Calculations on As substituting for Bi in Sc4BiS2 in P21/m (1 in 4) with DFT-r2SCAN yield a cell length a of 3.818 Å, a unit-cell edge length b of 12.37 Å, a unit cell dimension c of 6.351 Å, a mean distance between the dopant and its 8 nearest neighbours of 2.931 Å and a per-atom volume change ΔV/V_0 of -1.976 %.